{"formula": "WAl2Mo2C5", "sg": "R3m", "xc": "LAK", "density of electronic states g(E) within roughly 0.2 eV on either side of the Fermi level [states/eV per atom]": 0.344}
{"formula": "Cd2InVAs4", "sg": "I-4", "case": "-0.75% biaxial strain in the (001) plane", "xc": "r2SCAN", "remark": "doubtful: the gap is so narrow that the bands may be crossed or inverted", "theoretical band gap Eg [eV]": 0.0}
{"formula": "BaAg2AlS4", "sg": "I-42m", "xc": "PBEsol", "remark": "without LO-TO splitting", "highest phonon wavenumber at q = 0 (without LO–TO splitting) [1/cm]": 427}
{"formula": "TiNb2Pt4Al", "sg": "R-3m", "xc": "MS-PBEl", "density of electronic states g(E) within roughly 0.2 eV on either side of the Fermi level [states/eV per atom]": 0.752}
{"formula": "PbGeSO6", "sg": "P312", "xc": "MACE-MPA-0 (machine-learned potential)", "V/N [Å3/atom]": 12}
{"formula": "Ti2NbMoSe8", "sg": "Cm", "case": "+1.5% biaxial strain in the (100) plane, other dimensions held", "xc": "HSE06", "magnetic moment per atom [μB per atom]": 0.1}
{"formula": "4H-SiC", "case": "+4.5% shear strain between [1-100] and [11-20]", "xc": "GFN1-xTB (tight binding)", "me* [mₑ]": 0.55, "experiment": "unstrained SiC (4H, P63mc): electron mass 0.4 m_e (per valley with 3 valleys, used for Richardson constant on (0001))"}
{"formula": "UNiP2", "sg": "P4/nmm", "xc": "PBEsol", "E_f [eV atom⁻¹]": -0.8}
{"formula": "Nb2Ag", "sg": "Cmmm", "xc": "LDA", "remark": "doubtful: it includes the strain energy of another functional's geometry", "E_f [eV atom⁻¹]": 0.2}
{"formula": "Cd3SbBr3", "sg": "Pm-3m", "xc": "r2SCAN", "density of electronic states g(E) within roughly 0.2 eV on either side of the Fermi level [states/eV per atom]": 0.119, "Voigt–Reuss–Hill shear modulus [GPa]": 20.15, "Hill-averaged Young's modulus [GPa]": 52.80, "elastic stiffness coefficient c11 [GPa]": 86.78, "elastic stiffness coefficient c12 [GPa]": 26.04, "elastic stiffness coefficient c44 [GPa]": 15.23}
{"formula": "Na2CO3", "sg": "P2_1/m", "xc": "PBEsol", "remark": "doubtful", "mh* (harmonic average over directions) [mₑ]": 5.122}
{"formula": "ordered Hg0.2Zn0.4Cd0.4S0.2Te0.8", "sg": "P1", "case": "P1 order with 67% unlike pairs", "xc": "PET-OMat-S (machine-learned potential)", "V/N [Å3/atom]": 31}
{"formula": "MgCd2Zn3S6", "sg": "P3m1", "case": "+2% biaxial strain in the (11-20) plane", "xc": "SCAN0", "theoretical band gap Eg [eV]": 3.3}
{"formula": "TiAgNiGa", "sg": "F-43m", "xc": "LDA (VWN)", "density of electronic states g(E) within roughly 0.2 eV on either side of the Fermi level [states/eV per atom]": 0.531, "avg. Fermi velocity vF [10⁵ m/s]": 3.321}
{"formula": "C5H13Cl3N2Zn", "sg": "P2_1", "case": "at 2 GPa", "xc": "HSE06+D3", "maximum distance from N to its first-shell neighbors [Å]": 1.034, "ΔV/V [%]": -9.877}
{"formula": "RbInBiH", "sg": "P3m1", "xc": "SG4", "remark": "doubtful: the gap is so narrow that the bands may be crossed or inverted", "theoretical band gap Eg [eV]": 0.0}